{"compound": "gaseous SiFClI2", "system": "name: chlorofluorodiiodosilane", "method": "binary-encounter-Bethe (BEB) theory on G0W0 levels//ωB97X-D3(BJ)", "remark": "not checked against measurements", "12 eV total electron ionisation (EI) cross-section [Å²]": 1.04, "15 eV total electron ionisation (EI) cross-section [Å²]": 3.71, "20 eV total electron ionisation (EI) cross-section [Å²]": 7.85, "30 eV total electron ionisation (EI) cross-section [Å²]": 13.2, "50 eV total electron ionisation (EI) cross-section [Å²]": 16.7, "70 eV total electron ionisation (EI) cross-section [Å²]": 17.0}
{"compound": "gaseous NbO(OH)3", "system": "name: trihydroxooxoniobium", "method": "binary-encounter-Bethe (BEB) theory on G0W0 levels//ωB97X-D3(BJ)", "remark": "not checked against measurements", "12 eV total electron ionisation (EI) cross-section [Å²]": 0.0108, "15 eV total electron ionisation (EI) cross-section [Å²]": 1.17, "20 eV total electron ionisation (EI) cross-section [Å²]": 3.60, "30 eV total electron ionisation (EI) cross-section [Å²]": 7.17, "50 eV total electron ionisation (EI) cross-section [Å²]": 10.6, "70 eV total electron ionisation (EI) cross-section [Å²]": 11.8}
{"compound": "gaseous IrO2Cl2", "system": "name: dichlorodioxoiridium", "method": "binary-encounter-Bethe (BEB) theory on Hartree-Fock orbitals with an ωB97M-V threshold", "remark": "not checked against measurements; its ionization threshold is unsure", "12 eV total electron ionisation (EI) cross-section [Å²]": 0.123}
{"compound": "gaseous CrO2H(OiPr)", "system": "name: hydrido(isopropoxo)dioxochromium", "method": "binary-encounter-Bethe (BEB) theory on G0W0 levels//ωB97X-D3(BJ)", "remark": "not checked against measurements", "12 eV total electron ionisation (EI) cross-section [Å²]": 0.0673, "15 eV total electron ionisation (EI) cross-section [Å²]": 1.23, "20 eV total electron ionisation (EI) cross-section [Å²]": 4.61, "30 eV total electron ionisation (EI) cross-section [Å²]": 9.82, "50 eV total electron ionisation (EI) cross-section [Å²]": 14.7, "70 eV total electron ionisation (EI) cross-section [Å²]": 16.2}
{"compound": "gaseous BF2I", "system": "name: difluoroiodoborane", "method": "binary-encounter-Bethe (BEB) theory on G0W0 levels//ωB97X-D3(BJ)", "remark": "not checked against measurements", "12 eV total electron ionisation (EI) cross-section [Å²]": 0.422, "15 eV total electron ionisation (EI) cross-section [Å²]": 1.47, "20 eV total electron ionisation (EI) cross-section [Å²]": 3.15, "30 eV total electron ionisation (EI) cross-section [Å²]": 5.82, "50 eV total electron ionisation (EI) cross-section [Å²]": 7.95, "70 eV total electron ionisation (EI) cross-section [Å²]": 8.46}
{"compound": "gaseous WOCl4(OMe2)", "system": "name: tetrachloro(dimethyl ether)oxotungsten", "method": "binary-encounter-Bethe (BEB) theory on G0W0 levels//ωB97X-D3(BJ)", "remark": "not checked against measurements", "12 eV total electron ionisation (EI) cross-section [Å²]": 0.437, "15 eV total electron ionisation (EI) cross-section [Å²]": 3.36, "20 eV total electron ionisation (EI) cross-section [Å²]": 9.72, "30 eV total electron ionisation (EI) cross-section [Å²]": 18.6, "50 eV total electron ionisation (EI) cross-section [Å²]": 25.9, "70 eV total electron ionisation (EI) cross-section [Å²]": 27.4}
{"compound": "gaseous AuCl2", "system": "name: gold dichloride", "method": "binary-encounter-Bethe (BEB) theory on G0W0 levels//ωB97X-D3(BJ)", "remark": "not checked against measurements", "12 eV total electron ionisation (EI) cross-section [Å²]": 0.205, "15 eV total electron ionisation (EI) cross-section [Å²]": 1.78, "20 eV total electron ionisation (EI) cross-section [Å²]": 4.86, "30 eV total electron ionisation (EI) cross-section [Å²]": 8.87, "50 eV total electron ionisation (EI) cross-section [Å²]": 12.0, "70 eV total electron ionisation (EI) cross-section [Å²]": 12.7}
{"compound": "gaseous Mg(vinyl)Cl", "system": "name: chloro(vinyl)magnesium", "method": "binary-encounter-Bethe (BEB) theory on Hartree-Fock orbitals with an ωB97M-V threshold", "remark": "not checked against measurements", "12 eV total electron ionisation (EI) cross-section [Å²]": 0.629}
{"compound": "gaseous La(NCO)3", "system": "name: tris(isocyanato)lanthanum", "method": "binary-encounter-Bethe (BEB) theory on Hartree-Fock orbitals with an ωB97M-V threshold", "remark": "not checked against measurements", "12 eV total electron ionisation (EI) cross-section [Å²]": 0.298, "15 eV total electron ionisation (EI) cross-section [Å²]": 1.69, "20 eV total electron ionisation (EI) cross-section [Å²]": 4.39, "30 eV total electron ionisation (EI) cross-section [Å²]": 9.40, "50 eV total electron ionisation (EI) cross-section [Å²]": 14.5, "70 eV total electron ionisation (EI) cross-section [Å²]": 16.2}
{"compound": "gaseous SbOCl3", "system": "name: trichlorooxoantimony", "method": "binary-encounter-Bethe (BEB) theory on G0W0 levels//ωB97X-D3(BJ)", "remark": "not checked against measurements", "12 eV total electron ionisation (EI) cross-section [Å²]": 0.113, "15 eV total electron ionisation (EI) cross-section [Å²]": 1.52, "20 eV total electron ionisation (EI) cross-section [Å²]": 5.10, "30 eV total electron ionisation (EI) cross-section [Å²]": 10.0, "50 eV total electron ionisation (EI) cross-section [Å²]": 14.0, "70 eV total electron ionisation (EI) cross-section [Å²]": 14.8}
{"compound": "gaseous NiClBr", "system": "name: bromochloronickel", "method": "binary-encounter-Bethe (BEB) theory on G0W0 levels//ωB97X-D3(BJ)", "remark": "not checked against measurements", "12 eV total electron ionisation (EI) cross-section [Å²]": 0.167, "15 eV total electron ionisation (EI) cross-section [Å²]": 1.61, "20 eV total electron ionisation (EI) cross-section [Å²]": 3.95, "30 eV total electron ionisation (EI) cross-section [Å²]": 7.01, "50 eV total electron ionisation (EI) cross-section [Å²]": 9.56, "70 eV total electron ionisation (EI) cross-section [Å²]": 10.1}
{"compound": "gaseous BH(OMe)2", "system": "name: dimethoxyborane", "method": "binary-encounter-Bethe (BEB) theory on G0W0 levels//ωB97X-D3(BJ)", "remark": "not checked against measurements", "12 eV total electron ionisation (EI) cross-section [Å²]": 0.0762, "15 eV total electron ionisation (EI) cross-section [Å²]": 0.900, "20 eV total electron ionisation (EI) cross-section [Å²]": 3.14, "30 eV total electron ionisation (EI) cross-section [Å²]": 6.87, "50 eV total electron ionisation (EI) cross-section [Å²]": 10.3, "70 eV total electron ionisation (EI) cross-section [Å²]": 11.2}
{"compound": "gaseous Mo(tBu)F5", "system": "name: (tert-butyl)pentafluoromolybdenum", "method": "binary-encounter-Bethe (BEB) theory on G0W0 levels//ωB97X-D3(BJ)", "remark": "not checked against measurements", "12 eV total electron ionisation (EI) cross-section [Å²]": 0.131, "15 eV total electron ionisation (EI) cross-section [Å²]": 0.924, "20 eV total electron ionisation (EI) cross-section [Å²]": 4.73, "30 eV total electron ionisation (EI) cross-section [Å²]": 11.4, "50 eV total electron ionisation (EI) cross-section [Å²]": 18.0, "70 eV total electron ionisation (EI) cross-section [Å²]": 20.3}
{"compound": "gaseous n-C3F7", "system": "name: heptafluoropropyl radical", "method": "binary-encounter-Bethe (BEB) theory on G0W0 levels//ωB97X-D3(BJ)", "remark": "not checked against measurements", "12 eV total electron ionisation (EI) cross-section [Å²]": 0.0489, "15 eV total electron ionisation (EI) cross-section [Å²]": 0.181, "20 eV total electron ionisation (EI) cross-section [Å²]": 1.24, "30 eV total electron ionisation (EI) cross-section [Å²]": 4.80, "50 eV total electron ionisation (EI) cross-section [Å²]": 9.19, "70 eV total electron ionisation (EI) cross-section [Å²]": 11.2}
{"compound": "gaseous ZrCl3(NCO)", "system": "name: trichloro(isocyanato)zirconium", "method": "binary-encounter-Bethe (BEB) theory on G0W0 levels//ωB97X-D3(BJ)", "remark": "not checked against measurements", "12 eV total electron ionisation (EI) cross-section [Å²]": 0.0425, "15 eV total electron ionisation (EI) cross-section [Å²]": 2.02, "20 eV total electron ionisation (EI) cross-section [Å²]": 6.31, "30 eV total electron ionisation (EI) cross-section [Å²]": 12.2, "50 eV total electron ionisation (EI) cross-section [Å²]": 17.1, "70 eV total electron ionisation (EI) cross-section [Å²]": 18.3}
{"compound": "gaseous GaH2(OSiMe3)", "system": "name: dihydrido(trimethylsiloxo)gallium", "method": "binary-encounter-Bethe (BEB) theory on G0W0 levels//ωB97X-D3(BJ)", "remark": "not checked against measurements", "12 eV total electron ionisation (EI) cross-section [Å²]": 0.430, "15 eV total electron ionisation (EI) cross-section [Å²]": 2.25, "20 eV total electron ionisation (EI) cross-section [Å²]": 6.62, "30 eV total electron ionisation (EI) cross-section [Å²]": 12.6, "50 eV total electron ionisation (EI) cross-section [Å²]": 17.4, "70 eV total electron ionisation (EI) cross-section [Å²]": 18.4}